WC predicts that Pt7Ag2 (P-31m, no. 162) has a DOS near E_F (about ±0.2 eV) of 1.187 states/eV per atom.